We ran r²SCAN+rVV10 on La2YZnTe5 (space group Cmc21) and found that its number of electrons in occupied 5d states per La atom is 2.0, its number of electrons in occupied 4f states per La atom is 0.2, its occupied La 4f band centre relative to EF is -2.53 eV, its number of electrons in occupied 4d states per Y atom is 2.0, its number of electrons in occupied 3d states per Zn atom is 10 and its occupied Zn 3d band centre relative to EF is -8.72 eV.

We ran r²SCAN+rVV10 on C6H15N3O10P2 (space group P2_1, monoclinic) and found that its number of electrons in occupied 2p states per O atom is 5.0, its mean energy of the filled oxygen 2p states measured from the valence band edge is -3.36 eV, its number of electrons in occupied 2p states per N atom is 3.7 and its mean energy of the filled nitrogen 2p states measured from the valence band edge is -6.30 eV.